DFT results

GeBiSbTe4, Pb substituting for Bi in a sheet, 1 in 4 by r2SCAN -> lattice constant a 4.290 Å, lattice constant b 7.500 Å, height between the outermost atoms 10.98 Å, mean distance from the doped site to its 6 nearest neighbours 3.201 Å, change in area per atom 0.006 %